First-principles data

According to r²SCAN+U, CsV2WO8 (P-3m1) has a modulus of the vanadium nuclear quadrupole coupling e²Qq/h of 2.32 MHz, a highest nuclear quadrupole resonance frequency of vanadium of 0.498 MHz, a main component Vzz of the EFG tensor at W of 11.1 ×10²¹ V/m² and a ηQ(W) of 0.00.

According to r²SCAN, Sr2HfTcO6 (Fm-3m) has a modulus of the hafnium nuclear quadrupole coupling e²Qq/h of 29.6 MHz, a highest nuclear quadrupole resonance frequency of hafnium of 6.34 MHz, a main component Vzz of the EFG tensor at Tc of -0.17 ×10²¹ V/m², a ηQ(Tc) of 0.00, a modulus of the technetium nuclear quadrupole coupling e²Qq/h of 0.530 MHz and a highest nuclear quadrupole resonance frequency of technetium of 0.088 MHz.

At the r²SCAN level, LaCoRhAs2 (P4/nmm) shows a modulus of the cobalt nuclear quadrupole coupling e²Qq/h of 57.2 MHz, a highest nuclear quadrupole resonance frequency of cobalt of 12.3 MHz, a main component Vzz of the EFG tensor at Rh of -3.56 ×10²¹ V/m² and a ηQ(Rh) of 0.00.

At the r²SCAN+rVV10 level, Li2PtBr6 (P-31m) shows a modulus of the bromine nuclear quadrupole coupling e²Qq/h of 410 MHz and a highest nuclear quadrupole resonance frequency of bromine of 205 MHz.

According to r²SCAN+rVV10, BaCe2CuSe5 (I4/mcm) has a modulus of the copper nuclear quadrupole coupling e²Qq/h of 6.94 MHz and a highest nuclear quadrupole resonance frequency of copper of 3.47 MHz.

According to r²SCAN+rVV10, Rb(NH3)2Se (C2/c) has a modulus of the nitrogen nuclear quadrupole coupling e²Qq/h of 3.71 MHz, a highest nuclear quadrupole resonance frequency of nitrogen of 2.91 MHz, a main component Vzz of the EFG tensor at Se of 53.9 ×10²¹ V/m² and a ηQ(Se) of 0.28.

According to r²SCAN, Zr2ZnAs (Amm2) has a modulus of the arsenic nuclear quadrupole coupling e²Qq/h of 34.5 MHz and a highest nuclear quadrupole resonance frequency of arsenic of 17.7 MHz.

At the r²SCAN level, Ba8InGa2 (Imm2) shows a modulus of the gallium nuclear quadrupole coupling e²Qq/h of 13.5 MHz and a highest nuclear quadrupole resonance frequency of gallium of 7.15 MHz.

At the r²SCAN level, ScPd8Ga2 (C2/m) shows a modulus of the gallium nuclear quadrupole coupling e²Qq/h of 15.1 MHz and a highest nuclear quadrupole resonance frequency of gallium of 8.46 MHz.

At the r²SCAN level, Na2Au2Zn (Immm) shows a modulus of the zinc nuclear quadrupole coupling e²Qq/h of 24.3 MHz and a highest nuclear quadrupole resonance frequency of zinc of 6.46 MHz.

At the r²SCAN level, CuCoPdS4 (Imma) shows a modulus of the cobalt nuclear quadrupole coupling e²Qq/h of 30.1 MHz and a highest nuclear quadrupole resonance frequency of cobalt of 6.42 MHz.

According to r²SCAN, BaCaLa2Ni (P4/mmm) has a modulus of the calcium nuclear quadrupole coupling e²Qq/h of 5.78 MHz, a highest nuclear quadrupole resonance frequency of calcium of 1.24 MHz, a main component Vzz of the EFG tensor at La of -5.17 ×10²¹ V/m², a ηQ(La) of 0.77, a modulus of the lanthanum nuclear quadrupole coupling e²Qq/h of 25.7 MHz and a highest nuclear quadrupole resonance frequency of lanthanum of 5.17 MHz.

At the r²SCAN level, Sc2MnPt3Si4 (P-4m2) shows a modulus of the manganese nuclear quadrupole coupling e²Qq/h of 11.9 MHz and a highest nuclear quadrupole resonance frequency of manganese of 3.22 MHz.

At the r²SCAN level, Ca2Rh4Ge3Sb (P-4m2) shows a modulus of the antimony nuclear quadrupole coupling e²Qq/h of 227 MHz and a highest nuclear quadrupole resonance frequency of antimony of 68.0 MHz.

According to r²SCAN, Zr2FeIr2CuAl2 (P-4m2) has a modulus of the aluminum nuclear quadrupole coupling e²Qq/h of 1.31 MHz and a highest nuclear quadrupole resonance frequency of aluminum of 0.350 MHz.

At the r²SCAN+rVV10 level, SrCaMgSbAs (Cmc21) shows a modulus of the calcium nuclear quadrupole coupling e²Qq/h of 1.15 MHz, a highest nuclear quadrupole resonance frequency of calcium of 0.235 MHz, a main component Vzz of the EFG tensor at Mg of -0.92 ×10²¹ V/m², a ηQ(Mg) of 0.74, a modulus of the magnesium nuclear quadrupole coupling e²Qq/h of 4.43 MHz and a highest nuclear quadrupole resonance frequency of magnesium of 1.22 MHz.

At the r²SCAN+rVV10 level, KBr2F (P4/mmm) shows a modulus of the bromine nuclear quadrupole coupling e²Qq/h of 749 MHz, a highest nuclear quadrupole resonance frequency of bromine of 374 MHz, a main component Vzz of the EFG tensor at F of 7.13 ×10²¹ V/m² and a ηQ(F) of 0.00.

At the r²SCAN level, BaSrZrNbO6 (F-43m) shows a modulus of the oxygen nuclear quadrupole coupling e²Qq/h of 0.641 MHz and a highest nuclear quadrupole resonance frequency of oxygen of 0.184 MHz.

At the r²SCAN level, Zr2N (P-3m1) shows a modulus of the nitrogen nuclear quadrupole coupling e²Qq/h of 0.148 MHz and a highest nuclear quadrupole resonance frequency of nitrogen of 0.111 MHz.

According to r²SCAN, Ni2InAl (P4/mmm) has a modulus of the indium nuclear quadrupole coupling e²Qq/h of 85.3 MHz, a highest nuclear quadrupole resonance frequency of indium of 14.2 MHz, a main component Vzz of the EFG tensor at Al of 0.80 ×10²¹ V/m², a ηQ(Al) of 0.00, a modulus of the aluminum nuclear quadrupole coupling e²Qq/h of 2.83 MHz and a highest nuclear quadrupole resonance frequency of aluminum of 0.848 MHz.

At the r²SCAN+rVV10 level, SrCaSn2P2 (P4mm) shows a modulus of the calcium nuclear quadrupole coupling e²Qq/h of 2.95 MHz and a highest nuclear quadrupole resonance frequency of calcium of 0.632 MHz.

At the r²SCAN level, Pd7GaAs2 (I4/mmm) shows a modulus of the arsenic nuclear quadrupole coupling e²Qq/h of 27.0 MHz and a highest nuclear quadrupole resonance frequency of arsenic of 13.5 MHz.

At the r²SCAN level, K3Ca2TcO6 (C2/m) shows a modulus of the technetium nuclear quadrupole coupling e²Qq/h of 32.1 MHz and a highest nuclear quadrupole resonance frequency of technetium of 5.33 MHz.

According to r²SCAN+rVV10, C16H15BrN2OS2 (P-1) has a modulus of the bromine nuclear quadrupole coupling e²Qq/h of 551 MHz and a highest nuclear quadrupole resonance frequency of bromine of 276 MHz.